First-principles data

With r2SCAN, we obtain for the bcc tantalum metal (001) surface (d_slab = 10.0 Å) a density of states within about 0.2 eV of the Fermi level of 0.821 states/eV per atom.
With PET-OMat-S (machine-learned potential), we obtain for rhombohedral InGa₂Al₂As₅ (R3m) a shear modulus (Hill average) of 34.73 GPa, a Young's modulus (Hill average) of 87.20 GPa, an elastic constant C11 of 110.9 GPa, an elastic constant C12 of 36.26 GPa, an elastic constant C13 of 29.51 GPa and an elastic constant C33 of 121.9 GPa.